[RPBE] N DB with three Ga back bonds near the Al2O3/(0001) GaN interface, 1.1 Å into the GaN from interface 2, the N face, (000-1), of GaN against Al2O3, total charge 0, reaction: N-H + H′2 → N-H′ + HH′ (remark: one path at one site in one model; not checked against measurements): initial-state energy relative to the isolated neutral passivated site and gas-phase H2 = 1.48 eV, energy of the transition state with respect to a lone neutral passivated site and a free H2 molecule = 3.24 eV, final-state energy minus the summed energies of the separate neutral passivated site and gas-phase H2 molecule = 1.48 eV